Computed values

| Crystal | Case | Functional | Remark | Decadic logarithm of the reverse reaction rate constant, k in s⁻¹, at 400 °C |
|---|---|---|---|---|
| bare W(110) | reaction MoOF4 → MoOF3* + F* at a full inhibitor layer of acetic acid (bound by AcOH → C2H3O2* + ½ H2; 7.4 per nm²), 1.48 nm² cell, gas at 10 Pa | transition-state theory on optB88-vdW//r2SCAN+rVV10 | not checked against measurements; an unconfirmed saddle; each molecule is taken to wait as the bound ion; its electronic state is in doubt; the inhibitors move aside, over an unknown barrier; the top may be a constrained point on the way into the layer; with estimated vibrations | 0.7 |
| hydroxylated m-HfO₂(1̄11) (2.3 terminal OH/nm², 2.3 bridging OH/nm²) | reaction [C4H9S]* + MoO2Cl2 → Cl* + [C4H9S]MoO2Cl* at a full inhibitor layer of butanethiol (bound by BuSH + OH* → C4H9S* + H2O; 3.8 per nm²), less one molecule per cell,, 1.31 nm² supercell, gas pressure 10 Pa | transition-state theory on HSE06-D3(BJ)//r2SCAN+rVV10 | not checked against measurements; from a constrained structure, not a true saddle; in the adsorbed product the ligand only bridges to the surface; with estimated vibrations | 8.6 |